Simulation summary

HoRhSn in P-62m was studied in r²SCAN, where its average imaginary part of the interband relative permittivity (800–2500 nm) equals 21. Within r²SCAN+rVV10, CaHfBi₂ in R3m is found to have an average imaginary part of the interband relative permittivity (800–2500 nm) of 17. W₅RhIr₄ in P4/mmm was studied in r²SCAN, where its average imaginary part of the interband relative permittivity (800–2500 nm) equals 22. Within r²SCAN+rVV10, Sr₃La₃MgTe₈ in R3̄m is found to have an average imaginary part of the interband relative permittivity (800–2500 nm) of 0.47.